DFT results

Within PBE0-D3(BJ), the gas-phase reaction Ti(MeCp)(NMe2)3 → Ti(MeCp)H(NMe2)2 + MeN=CH2 (remark: not checked against measurements) is found to have a reaction enthalpy change, ΔH$_{rxn}$ (298 K) of 177.8 kJ mol⁻¹ and a ΔS(298 K, 1 bar) for the reaction of 172 J/(mol K).
the gas-phase dissociative ionization e⁻ + Ir(C5Me5)(cod) → Ir(cod) + C5Me5⁺ + 2 e⁻ (cod: 1,5-cyclooctadiene) was studied in r2SCAN-D4//ωB97X-D3(BJ) (remark: not checked against measurements), where its thermochemical threshold E$_{th}$(0 K) equals 11.39 eV.